First-principles data

crystal, symmetry, case, theory, minimum anti-site pair energy [eV]
Rh7Ge, "Fm-3m, no. 225", -, DFT (r2SCAN), 0.50
SnTb2Te, "I4_1/amd, no. 141", -, hybrid DFT (HSE06), 0.31
Pm2TlTe, Cmcm, -, r2SCAN+rVV10, 0.55
manganese(II) chromite, "Fd-3m, no. 227", -, r2SCAN+U, 2.43
Rh7Zr, "Fm-3m, no. 225", -, DFT (r2SCAN), 0.81
Os2Ge, "Pnma, no. 62", -, DFT (r2SCAN), 0.44
GeTe3, Pmm2, -, r2SCAN+rVV10, 0.42
SnCdCu2TeSe3, "Cm, no. 8", elements: metals, DFT (r2SCAN), 0.17
AuSiP, "R3m, no. 160", -, DFT (r2SCAN), 2.77
wurtzite-stannite copper cadmium germanium sulfide, -, -, DFT (r2SCAN), 0.37
SnLa2Se5, "Pbam, no. 55", -, r2SCAN+rVV10, 1.67
Cu2OsSc8, "C2/m, no. 12", -, DFT (r2SCAN), 1.00